Calculated properties

Interstitial Ag in diamond cubic Si (space group Fd-3m) (charge +1) was studied in GGA-PBEsol, where its interatomic separation r(Ag-Si) for the 4 Si atoms closest to Ag equals 2.49 Å, its force constant k of the Ag–Si stretch (4 nearest Si atoms) equals 4.6 eV/Å², its Ag–Si distance (5th to 10th nearest Si atoms) equals 2.76 Å and its bond-stretching force constant k between Ag and its 5th through 10th closest Si atoms equals 1.7 eV/Å².